Simulation summary

Mo2SeS3 [P3m1] | vdW-DF-cx | energy of formation: -0.90 eV/atom
Mg2SnSe4 [Pnma] | the Wannier-Mott model (on r2SCAN's masses and permittivity) (remark: by the Wannier-Mott model) | calculated binding energy of the exciton that the optical gap counts: 0.06 eV
tetragonal Ba3GeO5 [I4/mcm] | r2SCAN0, of the electrons alone, at long wavelengths | birefringence: 0.001 | refractive index: 1.840; vs experiment: Ba3GeO5 (tetragonal): refractive index = 1.9 (at 589 nm, least principal value)
double perovskite Nd2NiMnO6 | PBEsol, Reuss's bound at 300 K | Reuss bulk modulus at 300 K by PBEsol: 170.6 GPa
Ba2La4CuPtO10 [Cmmm] | HSE06, on the structure from r2SCAN+U, of the electrons alone, at long wavelengths | birefringence: 0.057 | refractive index: 2.156
orthorhombic MgBe2Se3 [Cmc21], temperature: 900, bands: hse06, carriers: electrons, doping: 19 | AMSET without the carriers' screening of phonons (r2SCAN's bands fitted to HSE06's, with spin-orbit coupling) | mobility of electrons at 900 K by AMSET: 13 cm²/(V s) | mobility of electrons at 900 K by AMSET along the second-best axis: 14 cm²/(V s) | share of polar phonons in the pure crystal's scattering of electrons at 900 K: 95 % | rate at which polar phonons scatter electrons in the pure crystal at 900 K: 201.6 per ps | mobility with 10¹⁹ electrons per cm³ at 900 K by AMSET: 10 cm²/(V s) | conductivity with 10¹⁹ electrons per cm³ at 900 K by AMSET: 17 S/cm
Ca5Ga2As6 [Pbam] | an optimally tuned hybrid with spin-orbit coupling | calculated band gap: 0.80 eV
rhombohedral PbBi2Te4 [R-3m] | r2SCAN+rVV10, quasi-harmonic to first order | mean linear thermal expansion at 300 K by r2SCAN: 15.1 10⁻⁶/K | mean Grüneisen parameter at 300 K by r2SCAN: 1.16 | thermal pressure coefficient at 300 K by r2SCAN: 1.36 MPa/K | thermal expansion along a at 300 K by r2SCAN: 13.6 10⁻⁶/K | thermal expansion along b at 300 K by r2SCAN: 13.6 10⁻⁶/K | thermal expansion along c at 300 K by r2SCAN: 18.1 10⁻⁶/K